First-principles data

formula, space group, method, net magnetic moment [μB/atom]
NiMnO2H2Cl2, P3m1, r²SCAN+U+rVV10, 0.25
FeMnTaTi, P4mm, DFT (r2SCAN), 0.04